Computed values

Formula, Symmetry, Functional, Density [g/cm³], Energy above competing phases [meV/atom], Cohesive energy [eV/atom], States at Fermi level [per eV per atom]
TiTaH₃, Pmm2, r2SCAN, 9.13, 76, 4.26, 0.16